When Ni5Pd4 (C2/m, #12) is calculated with DFT-r2SCAN, the largest atom-resolved magnetic moment is 1.04 Bohr magnetons, the μ_0M is 0.58 T, the magnitude of the spin polarisation P at the Fermi energy is 67 % and the energy of the lowest non-ferromagnetic order relative to the ferromagnetic state is 10 meV per magnetic atom.

We ran r2SCAN+rVV10 on BaSrTe2 (R-3m, #166) and found that its density is 4.98 g cm⁻³, its formation energy ΔE_cp relative to the most competing phases is 7 meV/atom and its cohesive energy E_c is 4.36 eV/atom.

When pyrochlore Pt2In2O7 is calculated with DFT-r2SCAN, the ΔH_f is -1.30 eV/atom.

We ran r2SCAN+U on a (1 1 1)-oriented MoO2 surface (Pbcn, #60) and found that its specific surface energy is 1.24 J/m^2.

We ran DFT-r2SCAN on Au2Zr6N5 (R-3m) and found that its volume per atom is 13.9 A^3/atom.

We ran DFT-r2SCAN on Be3BN3 (P63/mmc, #194) and found that its density is 2.48 g cm⁻³, its formation energy ΔE_cp relative to the most competing phases is 178 meV/atom and its cohesive energy E_c is 5.65 eV/atom.

When TiV2O7 (C2/c, #15) is calculated with DFT-r2SCAN, the density is 2.41 g cm⁻³, the formation energy ΔE_cp relative to the most competing phases is 22 meV/atom and the cohesive energy E_c is 6.12 eV/atom.

When Bi4MgO8 (P-1, #2) is calculated with DFT-r2SCAN, the volume per atom is 15.2 A^3/atom.

We ran DFT-r2SCAN on a (01-18)-oriented Li4Ca2Si2S3 surface (R-3m, #166) and found that its specific surface energy is 0.58 J/m^2.

When chalcopyrite ZnGeSb2 is calculated with HSEsol, the calculated energy band gap is 0.61 eV.

When a (1 1 0)-oriented IrSiAs surface (Pmn21, #31) is calculated with DFT-r2SCAN, the specific surface energy is 1.42 J/m^2.

We ran DFT-PBEsol on Mg(NO3)2 (Pa-3, #205) and found that its G-modulus is 13 GPa and its Young modulus is 36 GPa.